a (010)-oriented Rb$_{2}$LiAs surface (space group Cmcm) (12.3 Å thin film) was studied in r²SCAN (remark: doubtful), where its WF equals 2.54 eV.

A neutral vacancy on the Pd sublattice in Ti$_{8}$Ru$_{3}$Pd (space group P4/mmm) (cell size N$_{atoms}$ = 48) was studied in SCAN+rVV10, where its density of states within about 0.4 eV of the Fermi energy equals 0.945 states/eV per atom.

Within PBEsol, a (110)-oriented Y$_{2}$CuO$_{4}$ surface (space group Cmce) (4.9 Å thin film) is found to have a WF of 3.80 eV.

Sr4SnO6 (space group R-3c) was studied in HSE06, where its theoretical max. energy gap near E$_{F}$ equals 4.728 eV and its theoretical E$_{gap}$ (HOMO-LUMO) equals 4.728 eV.

Within rVV10, N substituting for S (site 2 of 2) in Hf3TiS4Se4 (space group P-3m1) (1 in 12) is found to have a substitution energy of 1.40 eV.

The (110) surface of Hf2CN (space group P4/nmm) (4.6 Å film) was studied in mBEEF (remark: doubtful), where its density of states within about 0.2 eV of the Fermi energy equals 0.336 states/eV per atom.

Within PBEsol, Bi substituting for Sb in HgSbP (space group P3m1) (1/9 substitution) is found to have a substitution energy of 0.09 eV.

WSi$_{3}$O$_{8}$ (space group Immm) was studied in PET-OMAD-S (machine-learned potential), where its mean atomic volume equals 8.8 Å^3/atom.

Within WC, a (11$\bar{2}$0)-oriented Co$_{3}$Al$_{4}$ surface (space group R3m) (6.8 Å thin film) is found to have a WF of 4.03 eV.

Within r²SCAN, the (010) surface of FeCo2B (space group Pnma) (6.5 Å film) is found to have a specific surface energy of 2.90 J/m2.

A neutral Al-on-Ga antisite defect (site 2 of 2) in Ga$_{6}$AlSb$_{7}$ (space group R3) (cell size N$_{atoms}$ = 28) was studied in PBE0, where its theoretical max. energy gap near E$_{F}$ equals 1.790 eV and its theoretical E$_{gap}$ (HOMO-LUMO) equals 1.790 eV.

Within r²SCAN, a (001)-oriented Au$_{6}$Ag$_{2}$In surface (space group C2/m) (8.2 Å thin film) is found to have an average nearest-neighbor distance of 2.778 Å, a slab thickness d between the centres of the outermost atoms of 6.850 Å and a minimum interatomic distance of 2.758 Å.